formula; functional; remark; bond dissociation energy at 298 K (as an enthalpy) [kJ/mol]
the gas-phase reaction Hf(SMe)4 → Hf(SMe)3 + SMe; CCSD(T)//PBE0-D3(BJ); not checked against measurements; 383.2